Computed values

compound & symmetry & method & result \\
\hline
Rh$_{2}$Th$_{3}$B$_{2}$N$_{3}$ & I4/mmm, no. 139 & r²SCAN & α$_{sol}$ (flat surface) 50 %; plasmonic FOM (−Re ε/Im ε) at 532 nm 0.00; reflectance R at λ = 532 nm 36 %; light transmittance τ$_{v}$ of a layer of thickness 10 nm under daylight illumination 42 %; polarization-dependent reflectance difference (532 nm) 6 points; median-to-maximum ratio of the plasma frequencies along the three principal axes 1 \\
BaMg$_{2}$Ge$_{2}$ & I4/mmm, no. 139 & r²SCAN & α$_{sol}$ (flat surface) 54 %; plasmonic FOM (−Re ε/Im ε) at 555 nm 0.00; reflectance R at λ = 555 nm 48 %; light transmittance τ$_{v}$ of a layer of thickness 10 nm under daylight illumination 24 %; polarization-dependent reflectance difference (555 nm) 5 points \\
palladium diantimonide & Pnnm, no. 58 & r²SCAN & α$_{sol}$ (flat surface) 40 %; plasmonic FOM (−Re ε/Im ε) at 555 nm 0.00; reflectance R at λ = 555 nm 60 %; light transmittance τ$_{v}$ of a layer of thickness 10 nm under daylight illumination 13 %; polarization-dependent reflectance difference (555 nm) 1 points \\
Na8Ni3Ga4 & P4/nmm & r²SCAN+rVV10 & α$_{sol}$ (flat surface) 23 %; plasmonic FOM (−Re ε/Im ε) at 555 nm 1.71; reflectance R at λ = 555 nm 69 %; light transmittance τ$_{v}$ of a layer of thickness 10 nm under daylight illumination 65 %; polarization-dependent reflectance difference (555 nm) 6 points; median-to-maximum ratio of the plasma frequencies along the three principal axes 1 \\
SrCu2Si & P63/mmc & r²SCAN & α$_{sol}$ (flat surface) 44 %; plasmonic FOM (−Re ε/Im ε) at 633 nm 0.21; reflectance R at λ = 633 nm 60 %; VLT of a 10 nm film 41 % \\
LiBa$_{2}$Ge$_{3}$ & P6/mmm, no. 191 & r²SCAN & α$_{sol}$ (flat surface) 62 %; plasmonic FOM (−Re ε/Im ε) at 300 nm 0.00; reflectance R at λ = 300 nm 37 %; light transmittance τ$_{v}$ of a layer of thickness 10 nm under daylight illumination 40 %; polarization-dependent reflectance difference (300 nm) 13 points \\
Ba$_{2}$Sb & I4/mmm, no. 139 & r²SCAN & α$_{sol}$ (flat surface) 68 %; light transmittance τ$_{v}$ of a layer of thickness 200 nm under daylight illumination 0.0 %; median-to-maximum ratio of the plasma frequencies along the three principal axes 1 \\
TiRh$_{7}$ & Fm$\bar{3}$m, no. 225 & r²SCAN & α$_{sol}$ (flat surface) 22 %; plasmonic FOM (−Re ε/Im ε) at 800 nm 0.70; reflectance R at λ = 800 nm 79 %; light transmittance τ$_{v}$ of a layer of thickness 10 nm under daylight illumination 11 % \\
Mg$_{2}$RhSb & Fm$\bar{3}$m, no. 225 & r²SCAN & α$_{sol}$ (flat surface) 30 %; plasmonic FOM (−Re ε/Im ε) at 800 nm 0.72; reflectance R at λ = 800 nm 74 %; light transmittance τ$_{v}$ of a layer of thickness 10 nm under daylight illumination 32 % \\
Ni4Zn3Ge & Im-3m & r²SCAN & α$_{sol}$ (flat surface) 38 %; plasmonic FOM (−Re ε/Im ε) at 633 nm 0.25; reflectance R at λ = 633 nm 52 %; light transmittance τ$_{v}$ of a layer of thickness 10 nm under daylight illumination 37 %; polarization-dependent reflectance difference (633 nm) 0 points; median-to-maximum ratio of the plasma frequencies along the three principal axes 1 \\
LiNiSb & P-43m & r²SCAN & α$_{sol}$ (flat surface) 41 %; plasmonic FOM (−Re ε/Im ε) at 633 nm 0.77; reflectance R at λ = 633 nm 57 %; light transmittance τ$_{v}$ of a layer of thickness 10 nm under daylight illumination 56 %; polarization-dependent reflectance difference (633 nm) 0 points; mean imaginary relative permittivity ε″ due to interband transitions in the 800–2500 nm range 29.8 \\
LuMgPd$_{2}$ & R$\bar{3}$m, no. 166 & r²SCAN & α$_{sol}$ (flat surface) 30 %; plasmonic FOM (−Re ε/Im ε) at 633 nm 0.87; reflectance R at λ = 633 nm 65 %; light transmittance τ$_{v}$ of a layer of thickness 10 nm under daylight illumination 40 %; polarization-dependent reflectance difference (633 nm) 3 points; mean imaginary relative permittivity ε″ due to interband transitions in the 800–2500 nm range 26.4 \\
RhTe2 & Pnnm & r²SCAN & α$_{sol}$ (flat surface) 51 %; plasmonic FOM (−Re ε/Im ε) at 633 nm 0.00; reflectance R at λ = 633 nm 43 %; VLT of a 10 nm film 26 % \\
BaMgHgP & P4/nmm, no. 129 & r²SCAN+rVV10 & α$_{sol}$ (flat surface) 60 %; plasmonic FOM (−Re ε/Im ε) at 633 nm 0.00; reflectance R at λ = 633 nm 34 % \\
BaCuSn$_{2}$ & Cmcm, no. 63 & r²SCAN & α$_{sol}$ (flat surface) 47 %; plasmonic FOM (−Re ε/Im ε) at 300 nm 0.26; reflectance R at λ = 300 nm 46 %; light transmittance τ$_{v}$ of a layer of thickness 10 nm under daylight illumination 32 %; polarization-dependent reflectance difference (300 nm) 8 points; median-to-maximum ratio of the plasma frequencies along the three principal axes 0.96 \\
BeTi$_{2}$N$_{3}$ & P6$_{3}$mc, no. 186 & r²SCAN+rVV10 & α$_{sol}$ (flat surface) 60 %; plasmonic FOM (−Re ε/Im ε) at 633 nm 0.00; reflectance R at λ = 633 nm 34 % \\